Ga at the fcc Al Σ7 (321)[-111] symmetric tilt GB, solute at the most compressed Al site of the GB, 1 atom per 1.19 nm² | r2SCAN (remark: this method missed its lab check) | segregation energy from substitutional solution in bulk aluminum (negative when the solute is bound): -0.01 eV
Cu at the coincidence interface of Al(111) with Al2-terminated α-Al2O3(0001), interfacial solute density of one atom per 0.83 nm², 3:1 surface cells in coincidence at 30°, Al2O3 side strained by 2.8% and 2.8% | r2SCAN (remark: not checked against measurements; an idealized interface, with no sites tried inside the Al2O3; the interface's composition is only metastable) | lowest segregation energy, referenced to a substitutional site in bulk Al (negative values favour segregation): -0.09 eV